Compound, Space group, Case, Theory, Remark, Substitution energy [eV]
CuInTe2 (copper indium telluride), I-42d, "manganese on the copper site (Mn_Cu), site fraction 1/10", DFT-r2SCAN, doubtful, 0.04
AuNiBi, F-43m, "aluminum on the nickel site (Al_Ni), site fraction 1/8", DFT-HSE06, doubtful: it includes the strain energy of another functional's geometry, -0.13
NaAuI4O12, P1, "molybdenum on the iodine site (Mo_I) (site 2 of 4), site fraction 1/8", DFT-r2SCAN, -, -5.31
2H-tungsten diselenide, -, "rhodium on the tungsten site (Rh_W), site fraction 1/8", BEEF-vdW, -, 2.12